DFT results

Li21Nb3Rh2Te4 in P4/nmm by r²SCAN → density 3.06 g/cm³, energy above competing phases 27 meV/atom, cohesive energy 2.94 eV/atom, states at Fermi level 0.33 per eV per atom
IrTeI in P-3m1 by r2SCAN+rVV10 → density 9.05 g/cm³, cohesive energy 4.06 eV/atom
Zr2Co in I4/mcm by GGA-PBEsol → density 7.57 g/cm³, states at Fermi level 1.33 per eV per atom
AgSbS2 in R-3m by r2SCAN+rVV10 → density 5.83 g/cm³, energy above competing phases 47 meV/atom, cohesive energy 3.24 eV/atom [experiment: AgSbS2 (miargyrite, C2/c): density 5.25 g/cm³]
TlBiS2 in R3m by r2SCAN+rVV10 → density 7.35 g/cm³, energy above competing phases 14 meV/atom, cohesive energy 3.25 eV/atom
TeSe2 in C2 by r²SCAN → density 5.08 g/cm³, energy above competing phases -3 meV/atom, cohesive energy 2.45 eV/atom
Os2AlSi in Fm-3m by r²SCAN → density 13.99 g/cm³, energy above competing phases 21 meV/atom, cohesive energy 6.56 eV/atom, states at Fermi level 0.44 per eV per atom
HoScB4 in Pmmm by r²SCAN → density 6.37 g/cm³, energy above competing phases 23 meV/atom, states at Fermi level 0.30 per eV per atom
RbMgPS4 in I-4 by r2SCAN+rVV10 → density 2.47 g/cm³, cohesive energy 3.64 eV/atom
K2BaNb2O7 in I4/mmm by r²SCAN → density 4.81 g/cm³, energy above competing phases -27 meV/atom, cohesive energy 5.92 eV/atom
WO2Br2 in Fmm2 by r2SCAN+D4 → density 5.55 g/cm³, energy above competing phases -31 meV/atom
ScNbO4 in I4_1md by GGA-PBEsol → density 4.75 g/cm³
ScSe in P-6m2 by r²SCAN → density 4.96 g/cm³, cohesive energy 5.05 eV/atom, states at Fermi level 0.279 per eV per atom
tetragonal Bi4Ti3O12 by r²SCAN → density 8.18 g/cm³, energy above competing phases 58 meV/atom, cohesive energy 5.25 eV/atom [experiment: density 7.96 g/cm³ (tetragonal)]
MgGa2GeO6 in R3 by r²SCAN → density 5.74 g/cm³, energy above competing phases 34 meV/atom, cohesive energy 5.02 eV/atom
PbInNbS2 in Amm2 by GGA-PBEsol → density 7.19 g/cm³, states at Fermi level 0.32 per eV per atom
Li3HgBi2 in P4/mmm by r2SCAN+rVV10 → density 8.28 g/cm³, energy above competing phases 31 meV/atom, cohesive energy 2.17 eV/atom, states at Fermi level 0.31 per eV per atom
Li4O(O2) in C2/m by r²SCAN → density 2.13 g/cm³, energy above competing phases 25 meV/atom, cohesive energy 3.82 eV/atom
ThBeGe in I4_1md by GGA-PBEsol → density 9.09 g/cm³, states at Fermi level 0.07 per eV per atom
KIr2As2 in I4/mmm by r²SCAN → density 8.79 g/cm³, energy above competing phases -91 meV/atom, cohesive energy 4.71 eV/atom, states at Fermi level 0.25 per eV per atom
ZrCl in P-3m1 by optB86b-vdW → density 4.79 g/cm³, energy above competing phases 50 meV/atom, states at Fermi level 0.70 per eV per atom
AgBiSeCl2 in Cmcm by r2SCAN+rVV10 → density 6.21 g/cm³, cohesive energy 2.98 eV/atom
ZnCrO4 in Cmcm by r²SCAN → density 4.21 g/cm³, energy above competing phases -49 meV/atom, cohesive energy 4.49 eV/atom
Sn6SiO8 in F-43m by r²SCAN → density 5.18 g/cm³, energy above competing phases 47 meV/atom, cohesive energy 4.77 eV/atom
NaOH in P4/nmm by r2SCAN+rVV10 → density 2.19 g/cm³, energy above competing phases 31 meV/atom, cohesive energy 3.55 eV/atom [experiment: NaOH (Cmcm): density 2.03 g/cm³, cohesive energy 999.75 kJ/mol (enthalpy of atomisation at 298.15 K)]
NaI in P6_3/mmc by r2SCAN+rVV10 → density 3.81 g/cm³, energy above competing phases 7 meV/atom, cohesive energy 2.75 eV/atom [experiment: NaI (Fm-3m): density 3.67 g/cm³ (undoped), cohesive energy 120.2 kcal/mol]
CsScHf2O6 in Imm2 by r²SCAN → density 6.21 g/cm³, cohesive energy 6.92 eV/atom
Nd2TiN2S2 in I4/mmm by r²SCAN → density 6.00 g/cm³, energy above competing phases -21 meV/atom
LiSmS2 in R-3m by r2SCAN+rVV10 → density 4.34 g/cm³, energy above competing phases -2 meV/atom
TlScO2 in R-3m by r²SCAN → density 7.98 g/cm³
LaNi2Rh3H6 in P3m1 by r²SCAN → density 8.35 g/cm³, energy above competing phases 68 meV/atom, cohesive energy 3.92 eV/atom, states at Fermi level 0.35 per eV per atom
BaPbSn4 in P6/mmm by GGA-PBEsol → density 7.66 g/cm³, states at Fermi level 0.49 per eV per atom